Computed values

According to HSE12, the (110) surface of Mo9W (space group P4/mmm) (film 6.6 angstroms in thickness) has a work function φ of 4.84 eV.
According to hybrid DFT (HSE06), the (010) surface of orthorhombic SnPd2 (film 8.7 angstroms in thickness) has a work function φ of 4.63 eV.